Calculated properties

PBEsol on rescaled r2SCAN geometries run on rhenium [P63/mmc], free-standing (10-11) slab, 1.9 nm thick,, conduction along [11-2-3] at 300 K, 18 layers of atoms, each face ending in Re and cut 0.35 Å above the layer beneath (remark: not checked against measurements) finished: G_ball/W = 16.5 G₀/nm, Sharvin conductance per unit area = 0.679 ×10¹⁵ S/m², area-normalized ballistic conductance relative to bulk = 0.476, CRTA conductivity divided by the bulk value at identical τ = 0.230
LDA on r2SCAN+rVV10 geometries run on a shorted capacitor of polar (Pca21) Hf0.5Zr0.5O2 (001) between Ti-ended TiN(111) electrodes, 10 cation planes thick, ordered alloy, rock-salt TiN strained to fit the film, abrupt single-domain model, polarization counted from cubic fluorite (remark: not checked against measurements; the film became distorted at an interface) finished: internal electric field along the film normal (positive along the polarization) = -1.7 MV/cm
ωB97X-D3(BJ) run on protonolysis reaction WO(NH2)F3(g) + NH3(g) → WO(NH2)2F2(g) + HF(g) finished: bond length r(W–F) (reactant 1, reacting bond) = 1.86 Å, W-F Mayer BO (reacting bond, reactant 1) = 0.99, first reactant's Hirshfeld charge on tungsten = 0.94 e, length of the hydrogen–nitrogen bond that reacts in the second reactant = 1.01 Å, Mayer bond order of the reacting H-N bond in the second reactant = 1.00
DFT (PBEsol) run on AlN(10-10) with 1 ML NH2 atop surface Al and 1 ML H atop surface N (one per site), band of the N-H stretch of weakly hydrogen-bonded NH bonded to Al and Hf (one mode per cell) at the reacting site before the step N-H* + N-Hf(NH2)3* → (N)2Hf(NH2)2* + NH3 (earlier: HfCl4 binds at N-H and loses Cl as HCl, then NH3 replaces the grafted group's Cl with NH2, releasing HCl (three times)), 0.9 nm² surface cell (remark: not checked against measurements; another conformer than in r2SCAN+rVV10) finished: IR intensity per cell from the dynamic dipole normal to the surface = 2.6 km/mol
rev-vdW-DF2//r2SCAN+rVV10 run on MgF2(110), ligand transfer F* + AlCl3 → Cl* + AlFCl2, which hands Cl to a top Mg atom (originally bonded to 5 F), 1.58 nm² cell (remark: not checked against measurements; the ligand ends on another atom) finished: E(separated products) − E(most strongly bound state found) = 2.38 eV
RPBE on r2SCAN+rVV10 geometries run on one Ga atom on free-standing monolayer 1H-WSe2 with two neighbouring Se vacancies in the upper face (remark: not checked against measurements) finished: Eb(top→bottom) through the sheet, referenced to the landing site = 3.15 eV, ΔE‡ for upward passage through the sheet, relative to the landing site on the lower face = 2.82 eV
DFT (PBEsol) run on perovskite SrTiO3/SrZrO3 (110) superlattice, layer thicknesses of 1 and 3 cation planes, stress-free P21 structure (remark: not checked against measurements) finished: lowest optical phonon frequency at q = 0 (80-atom cell, no non-analytic correction) = 67 cm⁻¹, frequency of the highest zone-center optical mode (80 atoms per cell, no LO/TO splitting) = 789 cm⁻¹
RPBE ΔSCF on r2SCAN+rVV10 geometries run on bare NiSi(010), in the setting Pnma, whose b is the shortest axis, Si atom (bonded to 3 H and N, and to 2 Ni of the surface) of intact adsorbed SiH3(NMe2), coverage 0.89 per nm² (remark: not checked against measurements; the thin slab distorts; the surface is metastable, as it has a lower form) finished: core-level Si 2p3/2 binding-energy shift (relative to Si bonded to 3 H and N in gaseous SiH3(NMe2), after adding the adsorbate-free surface's work function) = -1.11 eV
DFT (r2SCAN) run on wurtzite gallium mononitride [P63mc], Mg_Ga-Li_Ga, μ_tot(q = +1) = 2 μB, μ_tot(q = 0) = 1 μB (remark: the same atoms are lower as another defect; the spin is unsure; from an extrapolated curve; such barriers missed their lab check, and real ones can be far lower) finished: ΔEb for e⁻ capture (Marcus), initial charge state +1 = 0.75 eV, classical barrier to hole trapping by the defect in charge state 0, from configuration-coordinate curves = 0.18 eV, Marcus barrier for hole capture in charge state 0 = 0.18 eV
G0W0@ωB97X-D3(BJ)//ωB97X-D3(BJ) run on gaseous NiCl2(NHMe2), name: dichloro(dimethylamine)nickel (remark: not checked against measurements) finished: EB of occupied level 25 (numbered from the HOMO, degenerate levels grouped) = 14.8 eV, EB of occupied level 26 (numbered from the HOMO, degenerate levels grouped) = 15.2 eV, EB of occupied level 27 (numbered from the HOMO, degenerate levels grouped) = 15.2 eV, EB of occupied level 28 (numbered from the HOMO, degenerate levels grouped) = 16.5 eV, EB of occupied level 29 (numbered from the HOMO, degenerate levels grouped) = 17.1 eV, EB of occupied level 30 (numbered from the HOMO, degenerate levels grouped) = 17.2 eV
LAK with a full core hole on r2SCAN geometries run on a-GaZnO (Ga:Zn = 1:5), O atom (neighbours Ga at 1.87 Å (which has 4 O), Zn at 1.89 Å (3 O), Zn at 1.99 Å (4 O), Zn at 2.37 Å (4 O); 2.66 Å from the defect) at an O vacancy (charge +2; the missing O was bonded to 1 Ga and 2 Zn; nearest metals Zn at 2.2 Å, Zn at 2.3 Å, Ga at 2.7 Å, Ga at 3.1 Å and Zn at 3.3 Å), broadening = 1 eV, energy calibrated to expt. ZnO peak (remark: such values missed their lab check; a learned potential made the glass; includes a lasting rearrangement of the glass) finished: photon energy at which the O K-edge absorption cross section first reaches 0.25 Mb = 532.01 eV, normalized first moment of the O K-edge XAS spectrum over 528–548 eV = 538.79 eV, 1st peak energy in O K-XANES (of 2 peaks) = 534.5 eV, O K-edge photoabsorption peak location (no. 2 of 2) = 542.5 eV
r2SCAN ΔSCF run on amorphous oxide with a metal composition of In:Ga:Zn = 2:1:1, O atom (neighbours Zn at 1.96 Å (which has 4 O), In at 2.12 Å (6 O), In at 2.22 Å (6 O), In at 2.32 Å (5 O); 2.15 Å from the defect) at an O vacancy (charge 0; the missing O was bonded to 3 In and 1 Zn; nearest metals In at 1.8 Å, Zn at 2.1 Å, In at 2.3 Å, In at 2.3 Å and Ga at 3.3 Å) (remark: not checked against measurements; a learned potential made the glass) finished: EB(O 1s) − ⟨EB(O 1s, defect-free film)⟩ = -0.43 eV
r2SCAN with half a core hole run on a-GaZnO (Ga:Zn = 1:2), O atom (neighbours Zn at 1.82 Å (which has 3 O), Zn at 1.93 Å (4 O), Zn at 1.95 Å (5 O); 3.61 Å from the defect) at an O vacancy (charge +2; the missing O was bonded to 2 Ga and 2 Zn; nearest metals Zn at 2.1 Å, Ga at 2.5 Å, Ga at 2.6 Å, Ga at 2.6 Å and Zn at 2.7 Å) (remark: such values missed their lab check; a learned potential made the glass) finished: O K-edge onset energy relative to that of the same atom in the defect-free cell = -0.21 eV, O K-edge NEXAFS centroid shift referenced to the same atom without the defect = 0.51 eV
r2SCAN+rVV10 run on unsupported (101) nanosheet comprising 5 cationic layers of t-Hf0.5Zr0.5O2 (P42/nmc), 3.6 x 3.6 x 5.2 Å reference cell for hkl, interleaved Hf and Zr planes, top and bottom surfaces each with 3 HCl adsorbed per 45 Å² cell (remark: not checked against measurements; it may have no barrier to the lower form; sensitive to the arrangement of H; only metastable) finished: (d_2,3 − d_bulk)/d_bulk for cation planes numbered from the face with higher E_vac = 1.7 %, (d_3,4 − d_bulk)/d_bulk for cation planes numbered from the face with higher E_vac = 1.2 %
PBE0-D3(BJ)//ωB97X-D3(BJ) run on the gas-phase protolysis AlH(CH3)2 + CH3SH → AlH(CH3S)(CH3) + CH4 finished: 298 K reaction enthalpy = -116.0 kJ/mol
HSE06-D3(BJ)//r2SCAN+rVV10 run on hydroxylated β-Ga2O3(010), with 5.8 terminal OH and 5.8 bridging OH per nm², reaction O-H* + SiCl4 → O-SiCl3* + HCl (first ligand exchange), 1.37 nm² cell (remark: r2SCAN+rVV10 missed its lab check on barriers; a higher saddle may lie on the way) finished: transition-state energy relative to the separated reactants = -0.35 eV, backward barrier from an intermediate = 1.08 eV
DFT (r2SCAN) run on a-InZnO (In:Zn = 5:1), O atom (bonded to 3 In and 1 Zn; 2.85 Å from the defect) at an O vacancy holding one H (charge -1; as H on metal; the missing O was bonded to 4 In; nearest metals In at 1.9 Å, In at 2.0 Å, In at 2.3 Å, In at 2.9 Å and Zn at 3.7 Å) (remark: not checked against measurements; a learned potential made the glass; it may ionize in a larger cell; metals trap two of the electrons, and in HSE06 such forms are almost never as stable as charge +1; without the cell's charged background, about 0.2 eV higher per unit of positive charge; with the core hole its sign may differ) finished: initial-state O 1s core-level shift (CLS) from the mean O binding energy in the defect-free film = 0.04 eV, initial-state contribution to the O 1s binding energy shift, referenced to the same atom with no defect present = 0.17 eV
DFT (r2SCAN) run on amorphous In-Ga oxide (In:Ga = 1:1), O atom (bonded to 3 In; 3.09 Å from the defect) at an O vacancy (charge 0; the missing O was bonded to 3 In and 1 Ga; nearest metals Ga at 1.6 Å, In at 2.1 Å, In at 2.3 Å, In at 2.6 Å and In at 3.2 Å) (remark: not checked against measurements; a learned potential made the glass; with the core hole its sign may differ) finished: initial-state O 1s core-level shift (CLS) from the mean O binding energy in the defect-free film = -0.49 eV, initial-state contribution to the O 1s binding energy shift, referenced to the same atom with no defect present = 0.04 eV
binary-encounter-Bethe (BEB) theory on Hartree-Fock orbitals with an ωB97M-V threshold run on gaseous SiBr2I, name: dibromoiodosilyl radical (remark: this method missed its lab check) finished: maximum total electron-impact ionization cross section = 15.7 Å²
r2SCAN+rVV10 run on a bilayer of MoSiGeN4 (N-Ge-N-Mo-N-Si-N from the bottom) on WSi2N4 sliding from AbBcBbA BaAcAaB to AbBcBbA CbBaBbC stacking, sites lettered from the bottom, anions in capitals, strained to a common lattice (remark: not checked against measurements) finished: interlayer binding energy (in AbBcBbA BaAcAaB stacking) = 29.64 meV/Å², sliding barrier (out of AbBcBbA BaAcAaB stacking) = 40.40 meV per unit cell, sliding barrier per area (out of AbBcBbA BaAcAaB stacking) = 5.481 meV/Å², sliding barrier (out of AbBcBbA CbBaBbC stacking) = 1.25 meV per unit cell, peak interlayer shear stress (out of AbBcBbA BaAcAaB stacking) = 1170 MPa
rev-vdW-DF2//r2SCAN+rVV10 run on (0001) surface of β-Si3N4 with 6.0 NH2 nm⁻² and 6.0 NH nm⁻², etch step (*N)SiF3 + HCl(g) + H2O(g) → *NH + H2O(g) + SiClF3(g) (HCl breaking the last Si-N back bond, with H2O as the proton's relay; once the site has reacted with 2 HF; the site also has a dative bond), 1.50 nm² supercell (remark: r2SCAN+rVV10 missed its lab check on barriers; a higher saddle may lie on the way; other bonds change too; the by-product is still bonded; the reference surface relaxed to a lower form; the saddle covers only a later part of the step; the saddle covers only part of the step) finished: transition-state energy relative to the adsorbed products = 0.93 eV
LC-ωPBE-D3(BJ)/SMD//B3LYP-D4 run on the aqueous cleavage of the Si-Si bond of SiHF-Si on an edge of a ten-atom cage cut from silicon and capped with H, as on a (100) face (a cluster model of silicon) by acid hydrolysis with H3O⁺, 3 further explicit waters, etchant at 1 mol/L, associative path (remark: this method missed its lab check; the change with temperature is unreliable; probably too high, as the hydronium must stay beside the bond) finished: log10 of the Eyring rate constant per bond (s⁻¹) at 80 °C and 1 M etchant = -13.9, log10 of the Eyring rate constant per bond (s⁻¹) at 160 °C and 1 M etchant = -11.0
r2SCAN ΔSCF on r2SCAN+rVV10 geometries run on adsorbate-free Ge(100) with buckled Ge-Ge dimers in a p(2×2) arrangement, Hf atom (bonded to 3 N and 5 C, and to Ge of the surface) of intact adsorbed HfCp(NMe2)3, at a coverage of 0.78/nm² (remark: not checked against measurements; partly dissociated, with a bond stretched by over 18%; less sure, as electrons probably drifted into a level that the hole pulls down; less sure for a transition metal in a compound) finished: hafnium 4f7/2 binding energy minus that of hafnium bonded to 3 nitrogen and 5 carbon atoms in gaseous HfCp(NMe2)3 = 0.83 eV, final-state (screening) part of the Hf 4f7/2 shift (relative to Hf bonded to 3 N and 5 C in gaseous HfCp(NMe2)3) = -2.06 eV
r2SCAN+rVV10 run on GaAs(110) clean surface, reaction Ga(CH3)3(g) → Ga(CH3)2* + CH3* (dissociative adsorption; Ga(CH3)2 goes to the As atom and CH3 to the Al atom) at two bonded surface atoms (bare Al and bare As), 1.35 nm² supercell (remark: this method missed its lab check on barriers; no saddle was found) finished: activation barrier from the start of the path = 0.00 eV